Computed values

Q: What does HSE06 give for CaCdClF3 (space group R3m)?
A: The calculated band gap E_g is 5.48 eV.

Task: estimate the HSE06 result for Ba2FeO3 (space group P21/c).
Answer: calculated band gap E_g 3.46 eV

Q: What does r2SCAN give for BaSrTi2N4 (space group P4mm)?
A: The calculated band gap E_g is 1.12 eV.

Task: estimate the HSE06 result for K2LiRhCl6 (space group P-3m1).
Answer: calculated band gap E_g 3.30 eV

Q: What does r2SCAN give for LaCuSi (space group P6_3/mmc)?
A: The calculated band gap E_g is 0.00 eV.

Task: estimate the HSE06 result for Be2AsI (space group Pmmn).
Answer: calculated band gap E_g 1.74 eV

Q: What does evGW0 give for alpha-NaOH (space group Cmcm)?
A: The calculated band gap E_g is 7.27 eV.

Q: What does HSE06 give for CsCd4S4Br (space group P3m1)?
A: The calculated band gap E_g is 2.40 eV.

Task: estimate the r2SCAN result for Ag2MgTiS4 (space group C2/m).
Answer: calculated band gap E_g 0.42 eV

Q: What does r2SCAN+U give for V2F5 (space group C2/c)?
A: The calculated band gap E_g is 0.73 eV.

Q: What does HSE06 give for CrVF6 (space group R-3)?
A: The calculated band gap E_g is 3.68 eV.

Q: What does r2SCAN+rVV10 give for Fr2ThCdPo4 (space group C2)?
A: The calculated band gap E_g is 1.33 eV.

Q: What does GW (G0W0@HSE06) give for MgCd2ZnPo4 (space group I-42m) (start: HSE06)?
A: The calculated band gap E_g is 0.97 eV.

Q: What does HSE06 give for K2SnBr6 (space group P-31m)?
A: The calculated band gap E_g is 2.83 eV.

Q: What does HSE06 give for BiBO3 (space group P6_3mc)?
A: The calculated band gap E_g is 4.74 eV.

Task: estimate the HSEsol result for Cs2ZrTe3 (space group Cmcm).
Answer: calculated band gap E_g 1.31 eV

Task: estimate the HSE06 result for V4SeS7 (space group P63mc).
Answer: calculated band gap E_g 0.73 eV

Task: estimate the r2SCAN result for CsLi2BS3 (space group Pmmn).
Answer: calculated band gap E_g 2.57 eV

Task: estimate the HSE06 result for LuScO3 (space group Pnma).
Answer: calculated band gap E_g 6.41 eV

Q: What does r2SCAN give for Li4BeCrN4 (space group I-4) (no spin)?
A: The calculated band gap E_g is 1.70 eV.

Task: estimate the DD-r2SCANH result for monoclinic Mg2NiH4.
Answer: calculated band gap E_g 2.83 eV
As measured, it has a band gap of 1.68 eV (low-temperature monoclinic, powder, resistivity and reflection).

Q: What does r2SCAN+U give for NaFeO3 (space group Fddd)?
A: The calculated band gap E_g is 1.49 eV.

Q: What does HSE06 give for K3OCl (space group R-3c)?
A: The calculated band gap E_g is 2.36 eV.

Q: What does DD-r2SCANH with spin-orbit coupling give for SnO2 (space group I4/m)?
A: The calculated band gap E_g is 5.32 eV.
Experiment gives SnO2 (tetragonal, P42/mnm) a band gap of 3.6 eV.

Task: estimate the HSE06 result for Cs3TlMo2O8 (space group P-3m1).
Answer: calculated band gap E_g 5.65 eV

Task: estimate the r2SCAN result for GdZrSb (space group I4/mmm).
Answer: calculated band gap E_g 0.00 eV

Q: What does r2SCAN+U give for Sr4Mn3O10 (space group Cmce)?
A: The calculated band gap E_g is 2.57 eV.

Task: estimate the HSE06 result for Mo4As2Se11 (space group P3).
Answer: calculated band gap E_g 1.74 eV

Q: What does an optimally tuned hybrid give for KSiBO4 (space group P31c)?
A: The calculated band gap E_g is 9.36 eV.

Q: What does HSEsol give for GaHTe2 (space group Cc)?
A: The calculated band gap E_g is 1.61 eV.

Q: What does HSE06 give for CuZnBS3 (space group C2221)?
A: The calculated band gap E_g is 2.98 eV.

Task: estimate the HSE06 result for BiBeI4 (space group P422).
Answer: calculated band gap E_g 1.19 eV